DFT results

Crystal  Space group  Functional  Lowest optical-branch frequency at the BZ center (negative for an imaginary mode) [1/cm]
cubic CaRu4Sb12  Im-3, no. 204  PBEsol  26.96